First-principles data

* clean TiN (100) facet, reaction [C3H4F3S]* + Ru(EtCp)2 → EtCp* + [C3H4F3S]Ru(EtCp) (Ru(EtCp)2 = bis(ethylcyclopentadienyl)ruthenium) at a full inhibitor layer of CF3C2H4SH (bound by CF3C2H4SH → C3H4SF3* + ½ H2; 5.6 per nm²), less one molecule per cell,, 1.78 nm² supercell, gas pressure 10 Pa: transition-state theory on r²SCAN+rVV10 (remark: not checked against measurements; from a constrained structure, not a true saddle; the final products' energy is unknown; with estimated vibrations) log10 of the net rate per site in s⁻¹, ignoring competing reactions (150 °C) -63.3, log10 of the net rate per site in s⁻¹, ignoring competing reactions (250 °C) -51.4, log10 of the net rate per site in s⁻¹, ignoring competing reactions (350 °C) -43.3
* W (110), bare, reaction Mo(MeCp)(CO)2(NO) → O* + C8H7MoNO2* (Mo(MeCp)(CO)2(NO) = dicarbonyl(methylcyclopentadienyl)(nitrosyl)molybdenum) at a full inhibitor layer of butanethiol (bound by BuSH → C4H9S* + ½ H2; 6.1 per nm²), less one molecule per cell,, 1.48 nm² supercell, gas pressure 10 Pa: transition-state theory on r²SCAN+rVV10 (remark: not checked against measurements; a spectator ligand has slipped on or left its metal; from a constrained structure, not a true saddle; the inhibitors move aside, over an unknown barrier; the reference layer relaxed to a lower form; the top may be a constrained point on the way into the layer; with estimated vibrations) log10 of the net rate per site in s⁻¹, ignoring competing reactions (150 °C) -15.7, log10 of the net rate per site in s⁻¹, ignoring competing reactions (250 °C) -13.1, log10 of the net rate per site in s⁻¹, ignoring competing reactions (350 °C) -11.3